{"formula": "ScInN2", "sg": "No. 166", "xc": "PET-OMAD-S (machine-learned potential)", "elastic stiffness constant C44 [GPa]": 97.59, "Poisson's ratio (Voigt–Reuss–Hill average)": 0.245, "speed of sound (longitudinal, polycrystalline) [km/s]": 7.134, "isotropic aggregate V_S [km/s]": 4.146, "Debye temperature from elastic wave velocities [K]": 600.7}
{"formula": "BaCaIrAgN", "sg": "No. 74", "xc": "BEEF-vdW", "average DOS within approximately ±0.2 eV of the Fermi level [states/eV per atom]": 0.443}
{"formula": "SbScSe2Te", "sg": "No. 8", "xc": "rVV10", "formation enthalpy [eV/atom]": -0.86}
{"formula": "ZrTi2AgN", "sg": "P4/mmm", "xc": "LDA", "average DOS within approximately ±0.2 eV of the Fermi level [states/eV per atom]": 0.906, "isotropic shear modulus μ (Hill approximation) [GPa]": 88.19, "E_Hill [GPa]": 228.3, "elastic stiffness constant C11 [GPa]": 333.4, "elastic stiffness constant C12 [GPa]": 125.7, "elastic stiffness constant C13 [GPa]": 94.77}
{"formula": "davemaoite (calcium metasilicate)", "sg": "No. 221", "case": "+1% [001] uniaxial strain", "xc": "r2SCAN", "remark": "without LO-TO splitting", "ω_max(Γ) [cm-1]": 746}
{"formula": "Mg3CdO4", "sg": "P-6m2", "xc": "revTPSS", "atomic volume [Å³ per atom]": 12.6}
{"formula": "VMoSi2", "sg": "No. 25", "case": "lattice fixed to that of TiMoSi2", "xc": "r2SCAN", "average DOS within approximately ±0.2 eV of the Fermi level [states/eV per atom]": 0.711, "average electron speed at the Fermi level [10⁵ m/s]": 4.329, "direction-averaged Drude plasma frequency [eV]": 5.459, "direction-averaged ρλ [10⁻¹⁶ Ω m²]": 8.753}
{"formula": "CoNi3Al2", "sg": "P2/m", "xc": "r2SCAN", "magnetic moment per atom [μ_B/atom]": 0.43}